Computed values

Within r2SCAN, TmAgSn in P6̄2m is found to have a color coordinate L* of 76, a redness (a*) of -2, a yellowness (b*) of -1 and a C*ab of 3.
MgIn2Po4 in I-42m was studied in r2SCAN+rVV10, where its hull distance equals 0.0 meV atom⁻¹, its energy of cohesion equals 2.82 eV atom⁻¹, its ρ equals 6.86 g/cm^3 and its formation enthalpy with spin-orbit coupling equals -0.326 eV atom⁻¹.
CsTmCoS₃ in Cmcm was studied in r2SCAN+rVV10, where its stiffness coefficient c11 equals 88.4 GPa, its stiffness coefficient c12 equals 18.2 GPa, its stiffness coefficient c13 equals 13.7 GPa, its stiffness coefficient c22 equals 49.0 GPa, its stiffness coefficient c23 equals 16.6 GPa and its stiffness coefficient c33 equals 101 GPa.
YRu2Zn2B in P4/mmm was studied in r2SCAN, where its mean Bader atomic volume of yttrium equals 15.6 Å³, its mean Bader atomic volume of ruthenium equals 17.9 Å³, its mean Bader atomic volume of zinc equals 15.8 Å³ and its mean Bader atomic volume of boron equals 9.3 Å³.
Within r2SCAN, YPd₆Ge in P4/mmm is found to have a formation enthalpy of -0.60 eV atom⁻¹.
Within r2SCAN+rVV10, Y6Ge2TeSe3 in C2/m is found to have an imaginary dielectric function ε2 (interband only) at 0.5 eV of 5.9, an imaginary dielectric function ε2 (interband only) at 0.75 eV of 12, an imaginary dielectric function ε2 (interband only) at 1 eV of 4.6, an imaginary dielectric function ε2 (interband only) at 1.25 eV of 5.3, an imaginary dielectric function ε2 (interband only) at 1.5 eV of 7.2 and an imaginary dielectric function ε2 (interband only) at 2 eV of 8.2.
Within HSE06, CaScZr2N4 in Imma is found to have a calculated bandgap energy of 0.00 eV.
Within r2SCAN+rVV10, RuOF₂ in Immm is found to have a highest spin moment in any atom-centred sphere of 0.54 Bohr magnetons.
Within r2SCAN+rVV10, Ba₄Rh in Cmmm is found to have a stiffness coefficient c44 of 10.0 GPa, a stiffness coefficient c55 of 4.3 GPa and a stiffness coefficient c66 of 8.5 GPa.
Within r2SCAN, LuPdAs in P6̄2m is found to have a Re(ε) at 633 nm of 10 and an optical dielectric constant (imaginary part, 633 nm) of 19.
Within r2SCAN, NbVC in P3m1 is found to have an imaginary dielectric function ε2 (interband only) at 0.5 eV of 69, an imaginary dielectric function ε2 (interband only) at 0.75 eV of 50, an imaginary dielectric function ε2 (interband only) at 1 eV of 37, an imaginary dielectric function ε2 (interband only) at 1.25 eV of 31, an imaginary dielectric function ε2 (interband only) at 1.5 eV of 29 and an imaginary dielectric function ε2 (interband only) at 2 eV of 26.
Rb₂ZnF₅ in P4/mmm was studied in r2SCAN, where its stiffness coefficient c11 equals 42.0 GPa, its stiffness coefficient c12 equals 6.7 GPa, its stiffness coefficient c13 equals 17.6 GPa, its stiffness coefficient c33 equals 82.9 GPa, its stiffness coefficient c44 equals 15.6 GPa and its stiffness coefficient c66 equals 6.9 GPa.
Ca2NiVO6 in P21/m was studied in r2SCAN+U, where its principal EFG component Vzz at the Ni site equals 1.59 ×10²¹ V/m², its EFG asymmetry (Ni) equals 0.53, its unsigned quadrupole coupling constant (QCC) of Ni equals 6.21 MHz, its highest-frequency Ni NQR line equals 3.25 MHz, its principal EFG component Vzz at the V site equals 3.43 ×10²¹ V/m² and its EFG asymmetry (V) equals 0.14.
AcH2At in P-3m1 was studied in r2SCAN+rVV10, where its hull distance equals 0.0 meV atom⁻¹, its ρ equals 7.68 g/cm^3 and its formation enthalpy with spin-orbit coupling equals -0.976 eV atom⁻¹.
Within r2SCAN, La2CuGeN in P21/m is found to have a color coordinate L* of 65, a redness (a*) of 3, a yellowness (b*) of -2 and a C*ab of 4.
Within r2SCAN+rVV10, TlAgReCl₆ in P3̄1c is found to have a net spin moment of 0.00 μB per atom.